Simulation summary

isolated neutral Sr–Mo atom pair, screened-to-unscreened ratio of the internuclear potential, for the lowest state found by scalar-relativistic r²SCAN (remark: not checked against measurements) => φ(r = 1.4 Å) 0.00214, φ(r = 1.5 Å) 0.00147, φ(r = 1.6 Å) 0.00100, φ(r = 1.8 Å) 0.000455, φ(r = 2 Å) 0.000245, φ(r = 2.2 Å) 0.000126
isolated neutral Cu–Pd atom pair, screened-to-unscreened ratio of the internuclear potential, for the lowest state found by scalar-relativistic r²SCAN (remark: not checked against measurements) => φ(r = 0.7 Å) 0.0215, φ(r = 0.8 Å) 0.0145, φ(r = 0.9 Å) 0.0100, φ(r = 1 Å) 0.00693, φ(r = 1.1 Å) 0.00476, φ(r = 1.2 Å) 0.00323
isolated neutral Be–Ne atom pair, screened-to-unscreened ratio of the internuclear potential, for the lowest state found by scalar-relativistic r²SCAN (remark: not checked against measurements) => φ(r = 0.05 Å) 0.725, φ(r = 0.07 Å) 0.652, φ(r = 0.1 Å) 0.562, φ(r = 0.125 Å) 0.497, φ(r = 0.15 Å) 0.439, φ(r = 0.2 Å) 0.346
isolated neutral Sr–In atom pair, screened-to-unscreened ratio of the internuclear potential, for the lowest state found by scalar-relativistic r²SCAN (remark: not checked against measurements) => φ(r = 0.7 Å) 0.0246, φ(r = 0.8 Å) 0.0170, φ(r = 0.9 Å) 0.0117, φ(r = 1 Å) 0.00829, φ(r = 1.1 Å) 0.00601, φ(r = 1.2 Å) 0.00444
isolated neutral P–Sr atom pair, screened-to-unscreened ratio of the internuclear potential, for the lowest state found by scalar-relativistic r²SCAN (remark: not checked against measurements) => φ(r = 1.1 Å) 0.0106, φ(r = 1.2 Å) 0.00763, φ(r = 1.3 Å) 0.00543, φ(r = 1.4 Å) 0.00387, φ(r = 1.5 Å) 0.00276, φ(r = 1.6 Å) 0.00195
isolated neutral Kr–Hf atom pair, screened-to-unscreened ratio of the internuclear potential, for the lowest state found by scalar-relativistic r²SCAN (remark: not checked against measurements) => φ(r = 0.8 Å) 0.0115, φ(r = 0.9 Å) 0.00809, φ(r = 1 Å) 0.00576
isolated neutral As–Cd atom pair, screened-to-unscreened ratio of the internuclear potential, for the lowest state found by scalar-relativistic r²SCAN (remark: not checked against measurements) => φ(r = 0.3 Å) 0.127, φ(r = 0.35 Å) 0.0997, φ(r = 0.4 Å) 0.0804, φ(r = 0.45 Å) 0.0643, φ(r = 0.5 Å) 0.0509, φ(r = 0.6 Å) 0.0334
an isolated pair of neutral Si and Bi atoms, lowest electronic state found, the interaction energy over the bare nuclei's repulsion by scalar-relativistic r²SCAN (remark: not checked against measurements; lacks spin-orbit coupling, which matters here) => φ(r = 1.6 Å) 0.00102, φ(r = 1.8 Å) 0.000285, φ(r = 2 Å) -0.000112, φ(r = 2.2 Å) -0.000292
isolated neutral O–Y atom pair, screened-to-unscreened ratio of the internuclear potential, for the lowest state found by scalar-relativistic r²SCAN (remark: not checked against measurements) => φ(r = 0.45 Å) 0.0884, φ(r = 0.5 Å) 0.0732, φ(r = 0.6 Å) 0.0508, φ(r = 0.7 Å) 0.0343, φ(r = 0.8 Å) 0.0223, φ(r = 0.9 Å) 0.0141
isolated neutral Rb–La atom pair, screened-to-unscreened ratio of the internuclear potential, for the lowest state found by scalar-relativistic r²SCAN (remark: not checked against measurements; r2SCAN's free La atom has a configuration that isn't the lowest in CCSD(T)) => φ(r = 1.1 Å) 0.00657, φ(r = 1.2 Å) 0.00502, φ(r = 1.3 Å) 0.00382, φ(r = 1.4 Å) 0.00290, φ(r = 1.5 Å) 0.00220, φ(r = 1.6 Å) 0.00167
isolated neutral K–V atom pair, screened-to-unscreened ratio of the internuclear potential, for the lowest state found by scalar-relativistic r²SCAN (remark: not checked against measurements; r2SCAN's free V atom has a configuration that isn't the lowest in CCSD(T)) => φ(r = 2.4 Å) 4.86e-05, φ(r = 2.6 Å) -9.88e-05
isolated neutral S–Xe atom pair, screened-to-unscreened ratio of the internuclear potential, for the lowest state found by scalar-relativistic r²SCAN (remark: not checked against measurements) => φ(r = 1.2 Å) 0.00754, φ(r = 1.3 Å) 0.00551, φ(r = 1.4 Å) 0.00394, φ(r = 1.5 Å) 0.00276, φ(r = 1.6 Å) 0.00190, φ(r = 1.8 Å) 0.000844